First-principles data

1. Bi₃O₁₄SbSr₄ (C2/m): r2SCAN average Sr-site bond length (first coordination sphere) 2.645 Å